Calculated properties

1. LaZnAl in C2/m, (110) surface, 3.9 Å film: BLYP (remark: doubtful: it includes the strain energy of another functional's geometry) surface energy 1.0 J/m2
2. Mg4Y5Ag in P4/mmm: GAM density of states within about 0.4 eV of the Fermi level 1.040 states/eV per atom
3. Ca6GeO8 in Fm-3m: B3PW91 calculated widest gap near the Fermi level 4.685 eV, calculated gap between filled and empty levels 4.685 eV
4. HgZn4STe4 in R3m: EV93 calculated band gap 0.4 eV